First-principles data

At the rev-vdW-DF2 level, the $\mathrm{Ta_{Ti}}$ defect (site 2 of 2) in orthorhombic Ti$_{3}$Zr$_{2}$C$_{5}$ (Immm, #71) (1-in-15 replacement) shows a density of states within about 0.4 eV of the Fermi level of 0.177 states/eV per atom.
At the M06-SX level, trigonal PtHfS$_{2}$Se$_{2}$ (P3m1, #156) shows a calculated widest gap near the Fermi level of 1.185 eV and a calculated gap between filled and empty levels of 1.185 eV.
According to r2SCAN+SOC, the tetragonal Ag$_{8}$Au (110) surface (I4/mmm, #139) (12.2 Å thick) (remark: doubtful: it includes the strain energy of another functional's geometry) has a surface energy of 1.05 J/m2.
At the BLYP+D3 level, BiSb3Se2Te4 (Pm) (remark: doubtful: it includes the strain energy of another functional's geometry) shows an energy of formation of -0.18 eV/atom.
At the mTASK level, RbAuS2 (P4/mbm) shows a mean electron mass of 0.81 m_e.
According to DFT-PBEsol, cubic NbFePb$_{2}$O$_{6}$ (Fm$\bar{3}$m, #225) has a volume of 12.6 Å³/atom.
At the SCAN level, the $\mathrm{Ba_{Rb}}$ defect (4-fold site) in orthorhombic PdRb$_{2}$O$_{2}$ (Cmc2$_{1}$, #36) (1-in-12 replacement) (remark: doubtful: it includes the strain energy of another functional's geometry) shows a substitution energy of -0.83 eV.
At the DFT-HSE06 level, monoclinic Sc$_{3}$Y$_{3}$C$_{2}$ (C2, #5) shows a bulk modulus of 64 GPa.